Simulation summary

(001)-oriented lithium peroxide surface (space group Pnma), 15.4-Å-thick slab by HSE => E_vac − E_VBM 5.0 eV
Ca3Mg7In4 (space group P-1), Ba substituting for Ca (BaCa) (18-fold site), 1 of 6 replaced by GGA-PBEsol => density of electronic states g(E) within roughly 0.4 eV on either side of the Fermi level 0.502 states/eV per atom
BaCa3Pd8 (space group P3m1), La substituting for Ca (LaCa) (next to 4 Ca and 12 Pd), 1 of 9 replaced by PET-OMAD-S (machine-learned potential) => substitution energy E_sub -0.5 eV
Ta2W4CN5 (space group P3m1), neutral C vacancy (VC), 48-atom supercell, elemental reference states by optB88-vdW (remark: doubtful: it includes the strain energy of another functional's geometry) => energy of formation 1.6 eV
VPt2Se4Te2 (space group C2/m), neutral vanadium on the Te site, cell size N_atoms = 27 by r²SCAN+D3(BJ) => mean outward displacement of first-shell atoms from the defect site -0.316 Å, largest displacement magnitude among host-lattice atoms 0.475 Å
Y8Ge5Sn (space group I-4) by PET-OMat-S (machine-learned potential) => C44 30.76 GPa, νH 0.252
(110)-oriented ZrTi4Fe5 surface (space group P4/mmm), 8.4-Å-thick slab by GGA-PBEsol => surface formation energy 2.6 J m⁻²
Ni15Sn4Sb (space group P4/mmm) by PET-OMat-S (machine-learned potential) => Hill shear modulus 74.09 GPa, E_Hill 193.2 GPa, C11 238.3 GPa, C12 126.9 GPa, C13 126.8 GPa, C33 237.7 GPa